Simulation summary

With r2SCAN, we obtain for the HfRh₃/Si (110) metal-semiconductor junction a γ_int of -0.90 J m-2.
Calculations on the ErSi/Si (001) metal-semiconductor junction, with F segregated at the interface with r2SCAN yield a γ_int of -0.06 J m-2.
Calculations on LaPd5 on Ge(110) with r2SCAN yield a γ_int of -0.65 J m-2.
With r2SCAN, we obtain for the RuGa/β-Ga₂O₃ (100) metal-semiconductor junction a γ_int of 0.87 J m-2.
With r2SCAN, we obtain for the La₂Sb/3C-SiC (001) metal-semiconductor junction a γ_int of 1.44 J m-2.
Calculations on the PdCu/α-Ga₂O₃ (0001) metal-semiconductor junction with r2SCAN yield a γ_int of 1.75 J m-2.
Calculations on the Pb/ZnTe (110) metal-semiconductor junction with r2SCAN yield a γ_int of 0.25 J m-2.
Calculations on Nb3Ga2 on 3C-SiC(001) with r2SCAN yield a γ_int of 1.80 J m-2.
With r2SCAN, we obtain for the VGe₂/AlGaN₂ (0001) metal-semiconductor junction a γ_int of 1.78 J m-2.
With r2SCAN, we obtain for the GdB₂/diamond (001) metal-semiconductor junction a γ_int of 3.04 J m-2.
Calculations on the HfGe/SiGe (110) metal-semiconductor junction with r2SCAN yield a γ_int of 1.19 J m-2.
Calculations on V2C on AlGaSb2(110) with r2SCAN yield a γ_int of 1.43 J m-2.